DFT results

1. Cs3Rb3O2Br2 in Fmmm: DFT (PBE) (remark: doubtful: the gap is so narrow that the bands may be inverted) average electron effective mass 0.32 m_e
2. MgCd3Zn2S6 in P3m1, -2% biaxial strain in the (0001) plane: DFT (PBE) atomic volume 23.0 Å^3/atom